First-principles data

formula	system	functional	remark	result
intact Si–O bond close to the SiO2/polar-face 4H-SiC interface in model 3	0.2 Å into the amorphous SiO2 from interface 1, the Si face, (0001), of 4H-SiC against SiO2, total charge 0, reaction: Si-O + H2 → Si-H + H-O	r2SCAN meta-GGA	one path at one site in one model; not checked against measurements	forward barrier height 2.07 eV; ETS − EFS 1.86 eV; reaction energy 0.21 eV
threefold-coordinated N with a dangling bond (bonded to two Al and one Ga) near SiO2/Al0.25Ga0.75N interfaces on polar Al0.25Ga0.75N faces	0.8 Å into the Al0.25Ga0.75N from interface 2, the N face, (000-1), of Al0.25Ga0.75N against SiO2, total charge 0, reaction: N-H + H′2 → N-H′ + HH′	r2SCAN meta-GGA	one path at one site in one model; not checked against measurements	forward barrier height 1.52 eV; ETS − EFS 1.52 eV; reaction energy 0.00 eV
O₂Si≡Si• centre near the SiO2/Si(111) interface	1.4 Å into the amorphous SiO2 from interface 1, total charge 0, reaction: Si-H + HF → Si-F + H2	r2SCAN meta-GGA	one path at one site in one model; not checked against measurements	forward barrier height 0.98 eV
O vacancy near an interface of the Al-doped HfO2/SiO2 bilayer on Si(001)	0.8 Å into the amorphous SiO2 from interface 2, the first interface of SiO2 with HfO2, total charge +1, reaction: among the atoms of Si-H-Si, a step that breaks Si-H, O-Si and Hf-O and forms Si-Si, O-Hf, O-Hf, O-H, O-Hf and O-Al	HSE06 hybrid DFT	one path at one site in one model; a more direct path may be much lower; an end point may not be fully relaxed; may include a change elsewhere in the stack; the start differs between HSE06 and r2SCAN; not checked against measurements	forward barrier height 2.85 eV
an O vacancy near the interface of amorphous Al2O3 on β-Ga2O3(-201)	3.3 Å into the β-Ga2O3 from interface 1, total charge +2, reaction: H in the O vacancy + H on a nearby anion → the vacancy + H2	HISS	one path at one site in one model; not checked against measurements	forward barrier height 1.73 eV; ETS − EFS 0.99 eV; reaction energy 0.74 eV
normal Si-O bond close to the Si(001)/Si4O5N2 interface	1.4 Å into the amorphous Si4O5N2 from interface 1, total charge 0, reaction: among the atoms of Si-O + HF, a step that breaks F-H and forms Si-F and O-H	HISS	one path at one site in one model; a more direct path may be much lower; not checked against measurements	forward barrier height 1.86 eV; ETS − EFS 1.38 eV
oxygen vacancy near the interface between amorphous Al2O3 and SnO(001)	2.7 Å into the amorphous Al2O3 from interface 1, total charge 0, reaction: the O vacancy + H2 → 2 H on its cations	RPBE	one path at one site in one model; not checked against measurements	forward barrier height 0.56 eV
Si• with Ge, O and Si back bonds near the interface of HfO2/SiO2 on Si0.5Ge0.5(001) coherently strained to Si	0.4 Å into the Si0.5Ge0.5 from interface 4, the lower (001) face of Si0.5Ge0.5 against SiO2, total charge 0, reaction: Si-H + H2O → Si-OH + H2	HSE06 hybrid DFT	one path at one site in one model; the molecule starts bonded to another atom; not checked against measurements	forward barrier height 2.39 eV
Ge dangling bond back-bonded to three Si atoms near the SiO2/relaxed Si0.75Ge0.25(001) interface	0.5 Å into the Si0.75Ge0.25 from interface 2, total charge 0, reaction: Ge• + HF → Ge-F + H	LC-ωPBE	one path at one site in one model; the released atom ends up bonded, not free; not checked against measurements	forward barrier height 1.45 eV
dangling bond on an As atom back-bonded to two Ga atoms close to the As-terminated GaAs(001)/Al2O3 interface	0.7 Å into the GaAs from interface 1, the upper As-terminated (001) face of GaAs against Al2O3, total charge 0, reaction: among the atoms of As• + NH3, a step that breaks As-As, Al-N and N-H and forms As-N, As-H and Al-N	HISS	one path at one site in one model; a more direct path may be much lower; the dangling bond's spin starts on another atom; more than one step, with one saddle converged; not checked against measurements	forward barrier height 2.92 eV; ETS − EFS 2.09 eV
intact Si–O bond near the interface of amorphous SiO2 on a β-Ga2O3(-201) substrate	1.7 Å into the amorphous SiO2 from interface 1, total charge 0, reaction: Si-O + HF → Si-F + H-O	HSE06 hybrid DFT	one path at one site in one model; the bonds that change differ from those named; an end point may not be fully relaxed; the top is that of the reactants' approach, before the bond breaks; the reactants have a lower arrangement; not checked against measurements	forward barrier height 0.87 eV
ordinary Si–O bond in the vicinity of the interface of amorphous Al2O3 on amorphous SiO2	0.4 Å into the amorphous Al2O3 from interface 1, total charge 0, reaction: among the atoms of Si-O + a free H atom, a step that breaks Al-O, Al-O and Al-O and forms Al-O and O-H	HSE06 hybrid DFT	one path at one site in one model; a more direct path may be much lower; not checked against measurements	forward barrier height 1.65 eV; ETS − EFS 0.78 eV
dangling bond of O3≡Si• type near the SiO2/Si0.5Ge0.5(001) interface (Si0.5Ge0.5 strained to Si)	3.6 Å into the amorphous SiO2 from interface 2, total charge 0, reaction: Si-F + H2O → Si-OH + HF	HISS	one path at one site in one model; not checked against measurements	forward barrier height 1.40 eV
near-interface N dangling bond back-bonded to two Si for Si3N4 on polar Al0.25Ga0.75N faces	2.4 Å into the amorphous Si3N4 from interface 2, the N face, (000-1), of Al0.25Ga0.75N against Si3N4, total charge 0, reaction: N-H + H′2 → N-H′ + HH′	HISS	one path at one site in one model; an end point may not be fully relaxed; more than one step, with one saddle converged; not checked against measurements	forward barrier height 1.24 eV
oxygen vacancy near the a-ZrO2/a-Al2O3 interface	5.2 Å into the amorphous Al2O3 from interface 1, total charge 0, reaction: the O vacancy + H2 → 2 H on its cations	RPBE	one path at one site in one model; not checked against measurements	forward barrier height 0.61 eV; ETS − EFS 1.75 eV; reaction energy -1.15 eV
oxygen vacancy near the a-La2O3/a-HfO2 interface	5.4 Å into the amorphous HfO2 from interface 1, total charge +1, reaction: H in the O vacancy → the vacancy + H on a nearby anion	r2SCAN meta-GGA	one path at one site in one model; a higher saddle may be missing; not checked against measurements	forward barrier height 3.45 eV; ETS − EFS 0.68 eV
Ge_2O≡Ge dangling bond near the Ge(001)/Al2O3 interface	0.9 Å into the Ge from interface 1, the upper (001) face of Ge against Al2O3, total charge 0, reaction: Ge• + HCl → Ge-Cl + H	r2SCAN meta-GGA	one path at one site in one model; the released atom ends up bonded, not free; not checked against measurements	forward barrier height 0.24 eV
V_N near the interface of coherently strained Al0.25Ga0.75N on GaN(0001)	1.6 Å into the GaN from interface 1, the Ga face, (0001), of GaN against Al0.25Ga0.75N, total charge +2, reaction: H in the N vacancy → the vacancy + H on a nearby anion	HISS	one path at one site in one model; an end point may not be fully relaxed; not checked against measurements	forward barrier height 2.61 eV; ETS − EFS 1.08 eV; reaction energy 1.54 eV
unsaturated bond on a Si atom bonded to three C atoms, close to the interface of Al2O3 on 4H-SiC(0001)	0.9 Å into the 4H-SiC from interface 1, the Si face, (0001), of 4H-SiC against Al2O3, total charge -1, reaction: among the atoms of Si-H + H in a bond of the channel, a step that breaks C-H, Si-H, O-Al and Al-O and forms Si-C, Si-H, O-Al, Al-O, Al-H, Al-O, O-Al and Al-H	r2SCAN meta-GGA	one path at one site in one model; a more direct path may be much lower; more than one step, with one saddle converged; not checked against measurements	forward barrier height 0.86 eV; ETS − EFS 3.37 eV
O vacancy near the SiO2/GaN interface, polar faces of GaN	3.0 Å into the amorphous SiO2 from interface 1, the Ga face, (0001), of GaN against SiO2, total charge 0, reaction: among the atoms of Si-Si + HF, a step that breaks Ga-F, Si-Si and O-H and forms Ga-H, Si-F and Si-F	RPBE	one path at one site in one model; a more direct path may be much lower; more than one step, with one saddle converged; not checked against measurements	forward barrier height 1.21 eV; ETS − EFS 2.17 eV
Si_2O≡Si dangling bond near the Si(001)/Al2O3 interface	0.6 Å into the Si from interface 1, the upper (001) face of Si against Al2O3, total charge 0, reaction: among the atoms of Si-H + HCl, a step that breaks Si-H and O-H and forms Si-Cl, Al-O and H-H	r²SCAN+rVV10	one path at one site in one model; a more direct path may be much lower; not checked against measurements	forward barrier height 1.07 eV
single oxygen vacancy near the interface between (100)-oriented orthorhombic HfO2 and the amorphous SiO2 beneath it	5.0 Å into the amorphous SiO2 from interface 1, total charge 0, reaction: Si-Si + a free H atom → Si• + H-Si, or a bridge of H	LC-ωPBE	one path at one site in one model; an end point may not be fully relaxed; may include a change elsewhere in the stack; the climb out of an intermediate well exceeds this barrier; more than one step, with one saddle converged; not checked against measurements	forward barrier height 0.06 eV
Ge dangling bond with two Ge and one Si back-bond near the SiO2/Si0.25Ge0.75(001) interface, the Si0.25Ge0.75 relaxed	0.5 Å into the Si0.25Ge0.75 from interface 2, total charge 0, reaction: Ge• + NH3 → Ge-NH2 + H	r²SCAN+rVV10	one path at one site in one model; the bonds that change differ from those named; the released atom ends up bonded, not free; the reactants have a lower arrangement; not checked against measurements	forward barrier height 0.98 eV; reaction energy 0.58 eV
O DB with two Al back bonds near the amorphous Al2O3/monolayer MoS2 interface	1.7 Å into the amorphous Al2O3 from interface 1, total charge 0, reaction: O-H + H′2 → O-H′ + HH′	HISS	one path at one site in one model; an end point may not be fully relaxed; the path dips below its start; not checked against measurements	forward barrier height 1.15 eV; reaction energy -0.11 eV